Si vacancy near the interface of SiO2 on 4H-SiC(11-20), on the 4H-SiC side, 3.8 Å from interface 2, site with 4 C nearest neighbors by TASK (remark: one site in one model; the same calculation in HSE06 missed its lab check) => (-1/-2) charge transition level above the VBM of 4H-SiC 1.87 eV, (-2/-3) charge transition level above the VBM of 4H-SiC 2.49 eV